Calculated properties

| Crystal | Functional | Closest Te separation at the diffusion saddle point (lowest-barrier hop) [Å] | Vertical distance above the clean surface's outermost atom at the saddle of the minimum-barrier hop [Å] | q_Bader(TS), lowest-barrier hop [e] | Magnitude of the Hirshfeld atomic spin population N↑ − N↓ of the adatom at the easiest hop's saddle point [Bohr magnetons] |
|---|---|---|---|---|---|
| single Mn adatom on 1L-MoTe2 | r²SCAN+rVV10 | 2.85 | 2.22 | 0.49 | 5.32 |